First-principles data

crystal & system & functional & maximum bond angle θ(C-W-O) [°] \\
\hline
gaseous W(CO)5(OH2) & name: aquapentacarbonyltungsten & ωB97X-D3(BJ) & 178 \\